First-principles data

formula, symmetry, system, method, remark, (+/0) CTL above the VBM [eV], (+/0) CTL below the CBM [eV]
cubic Al3As4In, "P-43m, no. 215", "Na interstitial defect (Na_i), ordered phase of the alloy", DD-RSH-CAM + a hydrogenic model with r2SCAN's band mass, a lower state may be missing; this method missed its lab check, 2.20, 0.06